Calculated properties

| crystal | space group | system | theory | remark | result |
|---|---|---|---|---|---|
| InBN2 | P3m1 | - | PBEsol | - | harmonic average of the effective mass of holes over crystal directions 0.375 mₑ |
| alpha-quartz SiO2 | P3221 | - | PBEsol | doubtful | harmonic average of the effective mass of holes over crystal directions 3.294 mₑ |
| MoSSe | - | sheet, +1.6% uniaxial strain in its plane, at right angles to a shortest lattice vector | PBE | - | harmonic average of the effective mass of holes over crystal directions 3.657 mₑ; energy difference ΔE with respect to the unstrained lattice 2.537 meV per atom; uniaxial membrane stress (negative in compression) 1.723 N/m |
| Ba2BiTaO6 | Fm-3m | on the lattice of Pb2BiTaO6 | r²SCAN | - | harmonic average of the effective mass of holes over crystal directions 0.347 mₑ |
| Ba1 O6 Pb1 Sn2 | P4/mmm, No. 123 | - | r²SCAN+rVV10 | doubtful | harmonic average of the effective mass of holes over crystal directions 1.428 mₑ |
| ordered GaSe0.5S0.5 | P3m1, No. 156 | - | optB88-vdW | - | harmonic average of the effective mass of holes over crystal directions 0.285 mₑ |
| Pt1 S6 Sn2 | P-3m1, No. 164 | - | r²SCAN | - | harmonic average of the effective mass of holes over crystal directions 1.617 mₑ |
| Li2 Nb1 O6 Sb1 | R-3, No. 148 | +2% axial strain in the [11-20] direction | PBE | - | harmonic average of the effective mass of holes over crystal directions 2.349 mₑ |